orthorhombic CdHg2Te2S (space group #36), Cd interstitial (Cd_i)
functional: r²SCAN+rVV10
total magnetic moment of the cell with one extra Cd atom relative to the pristine cell: 0.00 μ_B